DFT results

compound; symmetry; case; method; E_ads(H) from r2SCAN [eV]
orthorhombic ZrCoZn; Cmcm, #63; (010)-oriented surface, slab: large; DFT-r2SCAN; -0.59